Calculated properties

r2SCAN meta-GGA gives rocksalt Al₀.₇₅Sc₀.₂₅N co-doped with 8.33% Si on the cation sublattice and 8.33% C on the anion sublattice (fully relaxed, single Al₃₂Sc₁₂Si₄C₄N₄₄ SQS) (remark: the same calculation in r2SCAN+rVV10 missed its lab check) an energy relative to the wurtzite phase of 302.0 meV per formula unit.

HSE06 on r2SCAN+rVV10 geometries predicts that In+La co-substituted rocksalt AlN (cation-site fractions: 4.17% In, 4.17% La) (fully relaxed, single Al₄₄In₂La₂N₄₈ SQS) (remark: the same calculation in r2SCAN+rVV10 missed its lab check) has an energy relative to the wurtzite phase of 435.7 meV per formula unit.

DFT (PBEsol) predicts that layered hexagonal (held flat) AlN with Ga on 12.5% of the cation sites and Y on 12.5% of the cation sites (stress-free, one quasi-random Al36Ga6Y6N48 cell) (remark: not checked against measurements) has an energy relative to the wurtzite phase of 203.5 meV per formula unit.

r2SCAN meta-GGA gives ZnO:Li,Sc (8.33 and 8.33 cat%, respectively), layered hexagonal structure with the layers fixed flat (fully relaxed, single Zn₄₀Li₄Sc₄O₄₈ SQS) (remark: not checked against measurements) an energy relative to the wurtzite phase of 56.5 meV per formula unit.

DFT-LDA predicts that cubic zinc-blende ZnS with 8.33% of the cations substituted by Ca (fully relaxed, single Zn₄₄Ca₄S₄₈ SQS) (remark: not checked against measurements) has an energy relative to the wurtzite phase of -2.7 meV per formula unit.

DFT (PBEsol) gives Ca+Ti co-substituted rocksalt Al₀.₆₇Sc₀.₃₃N (cation-site fractions: 4.17% Ca, 4.17% Ti) (fully relaxed, single Al₂₈Sc₁₆Ti₂Ca₂N₄₈ SQS) (remark: the same calculation in r2SCAN+rVV10 missed its lab check) an energy relative to the wurtzite phase of 17.5 meV per formula unit.

DFT (PBEsol) predicts that layered hexagonal (held flat) AlN with Be on 4.17% of the cation sites and Sn on 4.17% of the cation sites (stress-free, one quasi-random Al44Be2Sn2N48 cell) (remark: not checked against measurements) has an energy relative to the wurtzite phase of 213.4 meV per formula unit.

DFT-LDA gives planar-constrained hexagonal h-GaN with 25% of the cations replaced by Cr (fully relaxed, single Ga₃₆Cr₁₂N₄₈ SQS) (remark: not checked against measurements; a structure has almost no gap, so the k-mesh may be too coarse; an electronic state is unsure) an energy relative to the wurtzite phase of 301.3 meV per formula unit.

HSE06 on r2SCAN+rVV10 geometries predicts that strontium and germanium co-doped zinc blende GaN, 8.33 at.% Sr and 8.33 at.% Ge on the cation sublattice (fully relaxed, single Ga₄₀Sr₄Ge₄N₄₈ SQS) (remark: not checked against measurements) has an energy relative to the wurtzite phase of 7.2 meV per formula unit.

DFT-LDA gives Al₀.₆₇Sc₀.₃₃N:Ca,Ti (8.33 and 8.33 cat%, respectively), layered hexagonal structure with the layers fixed flat (fully relaxed, single Al₂₄Sc₁₆Ti₄Ca₄N₄₈ SQS) (remark: not checked against measurements) an energy relative to the wurtzite phase of 14.0 meV per formula unit.

r2SCAN meta-GGA gives layered hexagonal phase of Zn₀.₆₇Mg₀.₃₃O with aluminum on 4.17% of the cation sites and a compensating cation-vacancy concentration of 2.08% of those sites, constrained to stay flat (fully relaxed, single Zn₂₉Mg₁₆Al₂O₄₈ SQS) (remark: not checked against measurements) an energy relative to the wurtzite phase of 38.1 meV per formula unit.

DFT (PBEsol) predicts that Nd-doped rocksalt AlN with 4.17% of the cation sites substituted (fully relaxed, single Al₄₆Nd₂N₄₈ SQS) (remark: the same calculation in r2SCAN+rVV10 missed its lab check) has an energy relative to the wurtzite phase of 293.7 meV per formula unit.

DFT-LDA gives zinc blende AlN with Be on 8.33% of the cation sites and Ti on 8.33% of the cation sites (stress-free, one quasi-random Al40Be4Ti4N48 cell) (remark: not checked against measurements) an energy relative to the wurtzite phase of 32.9 meV per formula unit.

r2SCAN meta-GGA predicts that AlN:Be,Si (16.7 and 16.7 cat%, respectively), layered hexagonal structure with the layers fixed flat (fully relaxed, single Al₃₂Be₈Si₈N₄₈ SQS) (remark: not checked against measurements) has an energy relative to the wurtzite phase of 315.5 meV per formula unit.

DFT (PBEsol) gives calcium and silicon co-doped zinc blende Al₀.₇₅Sc₀.₂₅N, 2.08 at.% Ca and 2.08 at.% Si on the cation sublattice (fully relaxed, single Al₃₄Sc₁₂SiCaN₄₈ SQS) (remark: not checked against measurements) an energy relative to the wurtzite phase of 101.6 meV per formula unit.

r2SCAN+rVV10 predicts that AlN:Mg,Sn (25 and 25 cat%, respectively), layered hexagonal structure with the layers fixed flat (fully relaxed, single Al₂₄Mg₁₂Sn₁₂N₄₈ SQS) (remark: not checked against measurements) has an energy relative to the wurtzite phase of 202.3 meV per formula unit.

DFT-LDA predicts that zinc and tin co-doped zinc blende GaN, 8.33 at.% Zn and 8.33 at.% Sn on the cation sublattice (fully relaxed, single Ga₄₀Zn₄Sn₄N₄₈ SQS) (remark: not checked against measurements) has an energy relative to the wurtzite phase of -4.1 meV per formula unit.

DFT (PBEsol) gives Al₀.₆₇Sc₀.₃₃N:Zn,Si (8.33 and 8.33 cat%, respectively), layered hexagonal structure with the layers fixed flat (fully relaxed, single Al₂₄Sc₁₆Si₄Zn₄N₄₈ SQS) (remark: not checked against measurements) an energy relative to the wurtzite phase of 79.0 meV per formula unit.

DFT-LDA predicts that h-BN-like bulk Al₀.₆₇Sc₀.₃₃N (layers kept flat) with 8.33% cation-site Si and 8.33% anion-site C substitution (fully relaxed, single Al₂₈Sc₁₆Si₄C₄N₄₄ SQS) (remark: not checked against measurements) has an energy relative to the wurtzite phase of 93.2 meV per formula unit.

DFT-LDA gives Li+Ti co-substituted rocksalt AlN (cation-site fractions: 2.08% Li, 4.17% Ti) (fully relaxed, single Al₄₅Ti₂LiN₄₈ SQS) (remark: the same calculation in r2SCAN+rVV10 missed its lab check) an energy relative to the wurtzite phase of 141.8 meV per formula unit.

r2SCAN meta-GGA predicts that cubic zinc-blende ZnS with 41.7% of the cations substituted by Cd (fully relaxed, single Zn₂₈Cd₂₀S₄₈ SQS) (remark: not checked against measurements) has an energy relative to the wurtzite phase of -5.9 meV per formula unit.

DFT-LDA predicts that gallium and lanthanum co-doped zinc blende AlN, 12.5 at.% Ga and 12.5 at.% La on the cation sublattice (fully relaxed, single Al₃₆Ga₆La₆N₄₈ SQS) (remark: not checked against measurements) has an energy relative to the wurtzite phase of 28.2 meV per formula unit.

DFT (PBEsol) gives rock salt Zn0.67Mg0.33O with Se on 4.17% of the anion sites (fully relaxed, single Zn₃₂Mg₁₆O₄₆Se₂ SQS) (remark: the same calculation in r2SCAN+rVV10 missed its lab check) an energy relative to the wurtzite phase of 128.1 meV per formula unit.

DFT-LDA predicts that Al₀.₆₇Sc₀.₃₃N:Zn,Ti (2.08 and 2.08 cat%, respectively), layered hexagonal structure with the layers fixed flat (fully relaxed, single Al₃₀Sc₁₆TiZnN₄₈ SQS) (remark: not checked against measurements) has an energy relative to the wurtzite phase of 20.9 meV per formula unit.